First-principles data

## Ru(EtCp)2 adsorbed on a free monolayer of WSe2, coverage 0.66 per nm², intact
r2SCAN+rVV10 results
shortest nonbonded distance from adsorbate H to surface Se: 2.81 Å

## a-In–Ga–Zn–O with cation ratio In:Ga:Zn = 3:2:1, O atom (bonded to 1 In, 1 Ga and 1 Zn; 3.47 Å from the defect) at an O vacancy holding two H (charge +2; as one H on metal and a hydroxyl; the missing O was bonded to 2 In and 1 Zn; nearest metals In at 1.9 Å, Zn at 2.3 Å, In at 2.6 Å, Ga at 2.9 Å and Ga at 3.3 Å)
HSE06 on r2SCAN geometries results
remark: such values missed their lab check; a learned potential made the glass
quadrupole coupling C_Q of ¹⁷O: 3.56 MHz

## Cu2O(100) with bridging OH at an areal density of 5.6/nm², standing in for copper's native oxide, reaction [C4H9O3P]H* + HfCl4 → [C4H9O3P]HfCl3* + HCl at a full inhibitor layer of butylphosphonic acid (bound by BuPO3H2 + OH* → PC4H10O3* + H2O; 5.6 per nm²), less one molecule per cell,, 1.43 nm² cell
rev-vdW-DF2//r2SCAN+rVV10 results
remark: not checked against measurements; from a constrained structure, not a true saddle; the reference layer relaxed to a lower form
transition-state energy (relative to the separated reactants): 1.22 eV
activation barrier (from the adsorbed state): 1.66 eV

## amorphous HfO2 with 6.7 OH/nm², inhibitor layer of 1-hexyne (bound by BuCCH + OH* → C6H9* + H2O), 1.19 nm² cell
ωB97M-V//r2SCAN+rVV10 results
remark: r2SCAN+rVV10 missed its lab check on layers' densities and losses; one patch of a glass that a learned potential made; the full layer is unfavourable at 200 °C and 100 Pa
reaction energy per added molecule (from 4.2 to 5 per nm²): 0.84 eV
reaction energy per added molecule (from 5 to 5.9 per nm²): 0.97 eV

## the reaction cyclo[C(CH2CH3)CH2CH2CH2CH2]* → cyclo[C(CH2CH3)CH2CH2CH2CH]* + H* on Al/Ni-terminated NiAl(110)
RPBE//rev-vdW-DF2 results
activation barrier from the adsorbed reactant: 0.21 eV

## CCCCHO* dissociation to CCCCO* + H* at the (10-11) surface of ruthenium
optB88-vdW//rev-vdW-DF2 results
remark: the same calculation in rev-vdW-DF2 missed its lab check
activation barrier from the adsorbed reactant: 0.87 eV

## 2H-MoS2 (P63/mmc) with V on 2% of the Mo sites (3.7×10²⁰ cm⁻³), bulk layered crystal, periodic array of neutral dopants, at the undoped r2SCAN+rVV10 lattice, no spin-orbit coupling
TASK on r2SCAN+rVV10 geometries results
remark: not checked against measurements
band velocity relative to the undoped band's (corrected for the array's band folding, at the Fermi surface): 0.98
spectral weight kept by the unfolded band (at the Fermi surface): 85 %
share of the band on V (at the Fermi surface): 6.7 %
share of the band on the replaced atom before doping (at the Fermi surface): 1.4 %

## amorphous SiO2 with 4.1 OH groups/nm², Si atom (in Cl2Si; bonded to 2 Cl, and to 2 O of the surface) of the adsorbed product of the step O-H* + O-SiCl3* → (O)2SiCl2* + HCl (earlier: SiCl4 binds at O-H and loses Cl as HCl), coverage 0.69 per nm²
r2SCAN ΔSCF on r2SCAN+rVV10 geometries results
remark: its lab check passed, but had no case like this; one small patch, and a learned potential made the glass; the surface is metastable, as it has a lower form; the product may have lower forms
core-level Si 2p3/2 binding energy (from the vacuum level of the adsorbate-free surface, calibrated to one measured line): 109.53 eV
core-level Si 2p3/2 binding-energy shift (relative to the substrate's own line): 0.67 eV
initial-state part of the Si 2p3/2 shift (relative to the substrate's own line): 0.78 eV
final-state (screening) part of the Si 2p3/2 shift (relative to the substrate's own line): -0.11 eV

## monoclinic InGaZnO4 (P2/m, #10), Au_{Ga} center, with its cations ordered, net spin 0 μB at charge 0 and 1 μB at charge -1
DD-r2SCAN results
mass-weighted displacement ΔQ between the charge states (0/-1): 4.25 amu^½ Å
largest displacement of an atom between the charge states (0/-1): 0.22 Å

## atomic O adsorbed on amorphous Si3N4 with 4.3 NH2 and 4.3 NH per nm², coverage 0.86 per nm²
r2SCAN+rVV10 results
remark: one small patch, and a learned potential made the glass; the surface is metastable, as it has a lower form; a bond of the surface opens
net Bader charge on the adsorbate: -1.06 e
vacuum level shift on adsorption: 0.32 eV
magnitude of the adsorbate's Hirshfeld spin moment: 0.00 μB

## Ga- and Ta-codoped o-ZrO2 (Pca2₁), Ga at 3.12% and Ta at 3.12% of the cation sublattice, stress-free, one quasi-random Zr30GaTaO64 cell
r2SCAN+rVV10 results
mean Bader charge of Ga: 2.01 e
mean Bader charge of Zr: 2.69 e
mean Bader charge of Ta: 3.04 e
mean Bader charge of O: -1.34 e

## amorphous In2O3, In atom (bonded to 6 O at 2.05 to 2.54 Å), defect-free, quenched sample 3
r2SCAN with semicore states results
remark: such values missed their lab check, which had only other elements; a learned potential made the glass
quadrupole coupling C_Q of ¹¹⁵In: 319 MHz

## Pd_S in free-standing monolayer 1T-SnS2
rev-vdW-DF2 results
remark: a lower bound, as the guest's own compounds aren't counted; not checked against measurements
formation energy when neutral (Sn-rich, with Pd from fcc Pd): 1.05 eV
formation energy when neutral (S-rich, with Pd from fcc Pd): 1.61 eV

## tetragonal NbP (I4_1md, #109), free-standing 1.09 nm thick (112) film, 10 atomic layers, unlike faces with the top one Nb-terminated, 300 K, current along [11-1]
PBEsol + non-self-consistent spin-orbit coupling on rescaled r2SCAN geometries results
remark: not checked against measurements; functionals differ widely on its moments
ballistic conductance per width (Fermi level shifted by -0.2 eV): 3.15 G₀/nm
ballistic conductance per width (Fermi level shifted by -0.1 eV): 2.92 G₀/nm
ballistic conductance per width (Fermi level shifted by +0.1 eV): 2.77 G₀/nm
ballistic conductance per width (Fermi level shifted by +0.2 eV): 3.42 G₀/nm

## N at the asymmetric 35.4° grain boundary (1 -4 1)/(-11 -4 5) (Σ27) in L12 Al3Sc, lowest arrangement found, 1.88 solute atoms per nm²
PBEsol + Landauer transport results
remark: the same calculation in r2SCAN missed its lab check on pure metals' clean boundaries; the solute changed the boundary's structure; a lower structure may exist
specific resistance added to the clean boundary's: 0.111 fΩ m²
specific resistance: 1.85 fΩ m²
mean electron reflection probability (incident from the (1 -4 1) grain): 52.0 %
mean electron reflection probability (incident from the (-11 -4 5) grain): 51.0 %
Landauer conductance per area: 0.2779 ×10¹⁵ S/m²

## Si-terminated MnP-type RhSi(001) with a flat, clean surface, cut with its top layer 0.73 Å above the next (Si) layer, primitive surface cell
r2SCAN + Boltzmann transport results
remark: this method missed its lab check on pure metals
diffuseness 1 - p of electron scattering (share of drift momentum lost, 0 if specular): 0.294
added resistivity times thickness per surface of a thick film (averaged over current directions): 41.33 μΩ cm nm
added resistivity times thickness per surface of a thick film (current along [010]): 3.24 μΩ cm nm
added resistivity times thickness per surface of a thick film (current along [100]): 79.41 μΩ cm nm
diffuseness 1 - p of electron scattering (share of drift momentum lost, 0 if specular) (before relaxation): 0.329
added resistivity times thickness per surface of a thick film (if it were fully diffuse): 140.52 μΩ cm nm

## amorphous Al2O3 with 7.2 OH/nm², reaction O-H* + AlMe2(OiPr) → O-AlMe2* + iPrOH (AlMe2(OiPr) = isopropoxodimethylaluminium) at a full inhibitor layer of aniline (bound by aniline + OH* → C6H6N* + H2O; 4.5 per nm²), 1.11 nm² cell
HSE06-D3(BJ)//r2SCAN+rVV10 results
remark: not checked against measurements; a higher saddle may lie on the way; one patch of a glass that a learned potential made; the slab has a lower form
transition-state energy (relative to the separated reactants): 2.27 eV
activation barrier (from the adsorbed state): 2.82 eV
shift of the transition-state energy by the inhibitor (inhibited less uninhibited surface, each at its best site): 4.68 eV

## loss of a C atom from CCHCHC(C)CHC* to the Rh(111) surface, leaving CCHCHCCHC* + C*
harmonic transition-state theory on RPBE//rev-vdW-DF2 results
remark: the saddle has no imaginary mode on a rigid slab; the barrier may be too low, as DFT didn't follow the whole path
log10 of the forward rate constant in s⁻¹ (200 °C): 0.4
log10 of the forward rate constant in s⁻¹ (300 °C): 2.6
log10 of the forward rate constant in s⁻¹ (400 °C): 4.1
log10 of the backward rate constant in s⁻¹ (300 °C, per site at unit coverages): 5.4

## COH* dissociation to CO* + H* at the (110) surface of molybdenum
harmonic transition-state theory on optB88-vdW//rev-vdW-DF2 results
remark: the same calculation in rev-vdW-DF2 missed its lab check on barriers
log10 of the forward rate constant in s⁻¹ (200 °C): 5.0
log10 of the forward rate constant in s⁻¹ (300 °C): 6.4
log10 of the forward rate constant in s⁻¹ (400 °C): 7.4
log10 of the backward rate constant in s⁻¹ (300 °C, per site at unit coverages): -2.3

## Si, nearest-neighbor N_{i}–Ge_{Si} pair, charge 0, spin 1/2, about Cs symmetry, nucleus: Si with 4 Si at 2.33 to 2.36 Å, 3.73 Å from the atom with the most spin, mean of 2 alike
PBEsol on HSE06 geometries results
net spin on the atom (in its Voronoi cell): 0.028 electrons

## polar orthorhombic (Pca21) Hf0.5Zr0.5O2 with Sc on 6.25% of the cation sites and compensating vacancies on 1.56% of the O sites, (111) film at +1% biaxial strain, one quasi-random Hf15Zr15Sc2O63 cell
r2SCAN+rVV10 results
remark: not checked against measurements
mean static permittivity (at fixed strain): 23.8
static permittivity normal to the film (at fixed strain): 22.8
mean optical permittivity: 4.84
static permittivity along the long axis a (at fixed strain): 20.4
static permittivity along b (at fixed strain): 25.1
static permittivity along the polar axis c (at fixed strain): 25.9

## an extra W atom in amorphous W4N, relaxed from the largest voids, mean over sites
RPBE on r2SCAN geometries results
remark: not checked against measurements; a learned potential made the glass
solution energy (against bulk W): 1.65 eV

## a free-standing (111) film of 5 cation layers cut from non-polar orthorhombic (Pbcn) Hf0.5Zr0.5O2, indexed on a 4.9 × 5.7 × 5.2 Å cell, Hf and Zr in alternate planes, at +1.5% biaxial strain, bare
r2SCAN+rVV10 results
remark: not checked against measurements
spacing between cation layers 1 and 2 (counted from the face with the higher vacuum level): 3.000 Å
spacing between cation layers 2 and 3 (counted from the face with the higher vacuum level): 3.007 Å
spacing between cation layers 3 and 4 (counted from the face with the higher vacuum level): 3.002 Å
spacing between cation layers 4 and 5 (counted from the face with the higher vacuum level): 3.001 Å

## gas-phase reaction between SiBr4 and SiH2 yielding the insertion product SiH2BrSiBr3
ωB97X-D3(BJ) results
activation entropy at 298 K and 1 bar (from separated reactants, singlet path): -147.7 J/(mol K)
zero-point contribution to the activation enthalpy (from separated reactants, singlet path): 9.3 kJ/mol

## orthorhombic NiSi (Pnma, #62), H_{i} center
PBEsol + defect scattering theory results
remark: not checked against measurements
residual resistivity in the dilute limit (averaged over directions): 0.710 μΩ cm per at.%

## 4H-SiC, B_{C} center, on the quasi-cubic site of C, net spin 2 μB at charge +1 and 1 μB at charge 0
HSE06 results
remark: such values missed their lab check
relaxation energy (charge +1, from the geometry of charge 0): 0.28 eV
Huang Rhys factor (charge +1, from the geometry of charge 0): 4.3
effective phonon energy (charge +1, along the +1/0 configuration coordinate): 55 meV
relaxation energy (charge 0, from the geometry of charge +1): 0.37 eV
Huang Rhys factor (charge 0, from the geometry of charge +1): 5.0
effective phonon energy (charge 0, along the +1/0 configuration coordinate): 65 meV

## GaN, O_{i} center, net spin 1 μB at charge -1 and 0 μB at charge -2, in a metastable form at charge -1
DD-r2SCAN results
remark: one charge is never the lowest (negative U); such values missed their lab check
vertical emission energy if radiative (electron capture at charge -1): 0.51 eV
vertical photoionization energy (electron release from charge -2): 2.45 eV
vertical emission energy if radiative (hole capture at charge -2): 1.24 eV
vertical photoionization energy (hole release from charge -1): 3.18 eV

## vacancy-compensated Y-doped ZrO2 in the antipolar Pbca structure, 6.25% Y on cation sites, 1.56% V_O on O sites, clamped to the polar phase's (111) plane at +3% biaxial strain, in its own lowest orientation, one quasi-random Zr30Y2O63 cell
r2SCAN results
remark: not checked against measurements
calculated band gap (counting any defect levels): 4.1 eV

## orthorhombic TiAs2 (Pnnm, #58), r2SCAN structure, axes c < a < b
PBEsol + Boltzmann transport with a constant mean free path results
remark: the same calculation in r2SCAN missed its lab check; so anisotropic that a polycrystal's value can lie far from the mean
apparent carrier density from the size of the mean Hall coefficient at 295 K: 0.455 ×10²² cm⁻³
Hall mobility at 295 K per nm of mean free path: 2.44 cm²/(V s)

## gaseous CFBr2I, name: dibromofluoroiodomethane
PBE0-D3(BJ)//ωB97X-D3(BJ) results
remark: not checked against measurements
vertical electron affinity: 0.88 eV
adiabatic electron affinity: 1.81 eV
anion vertical detachment energy: 2.78 eV

## gaseous NbMe, name: methylniobium
B2GP-PLYP-D3(BJ)//ωB97X-D3(BJ) results
remark: not checked against measurements; spin-contaminated
vertical electron affinity: 0.56 eV

## Si0.5Ge0.5(100)-(2×1), with one H on each dimer atom, C atom (in C5H11O2; bonded to 4 C) of reacted tBuCOOH (turned into C5H11O2 (with H from the slab, on Si)), coverage 0.82 per nm²
HSE06 ΔSCF on r2SCAN+rVV10 geometries results
remark: not checked against measurements; one random arrangement of the alloy; other products may be lower
core-level C 1s binding-energy shift (relative to C bonded to 4 C in gaseous tBuCOOH): -1.41 eV